Q: What does r²SCAN+rVV10 give for an In atom (bonded to H and 3 Cl) of intact adsorbed InCl3 on Si(100)-(2×1):H with H–Si–Si–H dimers (surface coverage 0.85 nm⁻²) (remark: at best metastable, as a reacted form is lower)?
A: The d(In–H) is 2.00 Å, the shortest In–Cl bond length is 2.31 Å, the max. In-Cl bond distance is 2.33 Å and the vertical offset Δz from the highest non-H atom of the pre-adsorption surface is 2.8 Å.